compound & symmetry & system & theory & result \\
\hline
F₇Mn₆O₅ & P1 & - & HSE06 & computed least direct gap 2.04 eV \\
SiBr₄ (silicon tetrabromide) & P2₁/c & - & r2SCAN+rVV10 & nearest neighbours (Si–Br) 2.19 Å \\
CuZn₂AlSe₄ (copper zinc aluminum selenide) & I4̄2m & - & r²SCAN & gap slope with pressure 78.1 meV/GPa; computed gap slope with log volume -5.34 eV; computed least direct gap slope with log volume -5.34 eV; hydrostatic bulk modulus 68.4 GPa \\
AlSiPo & R-3m & - & r2SCAN+rVV10 & electrons per atom (filled shells, Al 3p) 1.8; band centre from the valence band top (filled shells, Al 3p) -4.51 eV; electrons per atom (filled shells, Si 3p) 2.8; band centre from the valence band top (filled shells, Si 3p) -3.40 eV; electrons per atom (filled shells, Po 6p) 4.2; band centre from the valence band top (filled shells, Po 6p) -3.08 eV \\
YAgS₂ (yttrium silver sulfide) & Imma & - & r2SCAN shifted to the HSE06 gap & refractive index at long wavelengths 2.54; electronic permittivity 6.46; refractive index at 589 nm 2.72; birefringence at long wavelengths 0.138; birefringence at 589 nm 0.178; onset of direct absorption at 1 per μm 3.26 eV \\
Sr-Ca-Pd compound Sr₂CaPd₂ & Immm & - & r²SCAN & field gradient Vzz (Sr) 1.70 ×10²¹ V/m²; field gradient's asymmetry (Sr) 0.49; quadrupole coupling size (Sr) 12.5 MHz; highest NQR line (Sr) 2.05 MHz; field gradient Vzz (Ca) 4.86 ×10²¹ V/m²; field gradient's asymmetry (Ca) 0.42 \\
Mg-Zn-Al compound MgZnAl₃ & P2₁/m & - & r²SCAN & colour CIELAB (L*) 94; colour CIELAB (a*) 0.00; colour CIELAB (b*) 0.00; colour CIELAB (C*) 0.00 \\
La-Au-Al compound La₄Au₃Al & Pmm2 & - & r²SCAN & hydrostatic bulk modulus 61.1 GPa \\
Co₅GaAl₂B₂ (cobalt gallium aluminum boride) & P4/mbm & - & r²SCAN & largest spin moment within a sphere 0.47 μB; mean spin splitting in the top 1 eV of filled states 0.026 eV; mean spin splitting in the bottom 1 eV of empty states 0.035 eV; largest spin polarisation of a current 9 %; best other order less best altermagnet -0.2 meV per magnetic atom \\
Nb-V-Ga compound NbV₂Ga₄ & I4/mmm & - & r²SCAN & states at the Fermi level 0.43 per eV per atom \\
C₁₄H₁₄CuN₂O₆ & P1̄ & - & r2SCAN+rVV10 & energy above hull 227 meV/atom; cohesive energy 4.97 eV/atom; density 1.70 g/cm³ \\
Ca3Zn8In & R3m & - & r²SCAN & states at the Fermi level per eV per atom of its element (Ca 3d) 0.55; states at the Fermi level per eV per atom of its element (Zn 3d) 0.008; states at the Fermi level per eV per atom of its element (In 5s) 0.083; states at the Fermi level per eV per atom of its element (In 5p) 0.35 \\
Sc2Fe2Ga2C & C2/m & - & r²SCAN & elastic constant (C44) 101 GPa; elastic constant (C55) 62.1 GPa; elastic constant (C66) 66.7 GPa; elastic constant (C15) 11.6 GPa; elastic constant (C25) -2.0 GPa; elastic constant (C35) 2.4 GPa \\
U₃Ta₂NbC₆ (uranium tantalum niobium carbide) & C2/m & - & r²SCAN & field gradient Vzz (Ta) -9.69 ×10²¹ V/m²; field gradient's asymmetry (Ta) 0.02; quadrupole coupling size (Ta) 743 MHz; highest NQR line (Ta) 159 MHz; field gradient Vzz (Nb) -4.29 ×10²¹ V/m²; field gradient's asymmetry (Nb) 0.01 \\
HfNb₃Sn₂C₂ (hafnium niobium tin carbide) & P3m1 & 119Sn Mössbauer parameters & r²SCAN & mean isomer shift against CaSnO3 or SnO2 1.97 mm/s \\
NaO₈PuSW & I4̄ & - & HSE06 & computed band gap 3.15 eV \\
Y2InSi2 & Pbam & - & r²SCAN & plasma frequency 2.97 eV; rms Fermi velocity 4.97 ×10⁵ m/s; resistivity times mean free path 28.8 ×10⁻¹⁶ Ω m²; lowest plasma frequency 2.74 eV; highest plasma frequency 3.28 eV; resistivity times mean free path along best axis 21.5 ×10⁻¹⁶ Ω m² \\
Sb₂SiTi₅ & I4/mcm & - & r²SCAN & elastic constant (C11) 247 GPa; elastic constant (C12) 92.8 GPa; elastic constant (C13) 69.1 GPa; elastic constant (C33) 226 GPa; elastic constant (C44) 58.3 GPa; elastic constant (C66) 91.5 GPa \\
F₃MnO₄Rb₂S & P2₁/c & - & r2SCAN+U & net moment 0.00 μB/atom \\
Sc-Pd-Al compound Sc₁₁Pd₄Al₉ & Cmmm & - & r²SCAN & resistivity times mean free path along worst axis 54.1 ×10⁻¹⁶ Ω m² \\
STeTi & P2₁/m & - & r2SCAN+rVV10 & plasma frequency 1.77 eV; rms Fermi velocity 3.60 ×10⁵ m/s; resistivity times mean free path 63.5 ×10⁻¹⁶ Ω m²; lowest plasma frequency 0.68 eV; highest plasma frequency 2.32 eV; resistivity times mean free path along best axis 44.5 ×10⁻¹⁶ Ω m² \\
NiFeTa₄O₁₂ (nickel iron tantalum oxide) & Cmmm & - & r2SCAN+U & elastic constant (C44) 87.8 GPa; elastic constant (C55) 81.0 GPa; elastic constant (C66) 46.5 GPa \\
CuSbTe & C2/m & - & r2SCAN+rVV10 & permittivity at 633 nm (ε1) 18; permittivity at 633 nm (ε2) 12 \\
RbKSn₂Sb₂ (rubidium potassium tin antimonide) & P3m1 & - & r2SCAN+rVV10 shifted to the HSE06 gap & refractive index at 589 nm (across c) 4.59; refractive index at 589 nm (along c) 3.23 \\
Rb₂AgFeCl₆ (rubidium silver iron chloride) & Fm3̄m & - & r2SCAN+U+rVV10 & field gradient Vzz (Rb) -0.04 ×10²¹ V/m²; field gradient's asymmetry (Rb) 0.00; quadrupole coupling size (Rb) 0.130 MHz; highest NQR line (Rb) 0.065 MHz; field gradient Vzz (Ag) 0.103 ×10²¹ V/m²; field gradient's asymmetry (Ag) 0.00 \\
YCuZnGe₂ (yttrium copper zinc germanide) & I4̄m2 & - & r²SCAN & interband ε2 (3 eV) 15; interband ε2 (5 eV) 9.8 \\
H₂IRbSe & Pmma & - & r2SCAN+rVV10 & hole mass (along c) 0.89 m_e; hole mass (along b) 1.1 m_e; hole mass (along a) 2.7 m_e \\
Ca₅Ge₂P₆ & Pbam & - & r²SCAN & electron mass (along c) 0.11 m_e; electron mass (along b) 0.16 m_e; electron mass (along a) 0.73 m_e \\
Sr-Mg-Ni compound SrMg₄Ni & Pmma & - & r²SCAN & elastic constant (C11) 55.0 GPa; elastic constant (C12) 33.5 GPa; elastic constant (C13) 23.2 GPa; elastic constant (C22) 55.7 GPa; elastic constant (C23) 28.1 GPa; elastic constant (C33) 50.6 GPa \\
BrGdHN & P6₃mc & - & r2SCAN+rVV10 & mean Bader basin volume (Gd) 16.5 Å³; mean Bader basin volume (N) 17.6 Å³; mean Bader basin volume (H) 3.4 Å³; mean Bader basin volume (Br) 32.5 Å³ \\
C14H12ClN3OS & P-1 & - & r2SCAN+rVV10 & field gradient Vzz (O) -16.5 ×10²¹ V/m²; field gradient's asymmetry (O) 0.07; quadrupole coupling size (O) 10.2 MHz; highest NQR line (O) 3.07 MHz; field gradient Vzz (S) 20.3 ×10²¹ V/m²; field gradient's asymmetry (S) 0.91 \\
CaAg₂GaF₈ (calcium silver gallium fluoride) & P2/m & - & r²SCAN & electrons per atom (filled shells, Ag 4d) 9.6; band centre from the valence band top (filled shells, Ag 4d) -1.65 eV; electrons per atom (filled shells, Ga 4s) 0.4; band centre from the valence band top (filled shells, Ga 4s) -7.01 eV; electrons per atom (filled shells, Ga 4p) 0.5; band centre from the valence band top (filled shells, Ga 4p) -5.01 eV \\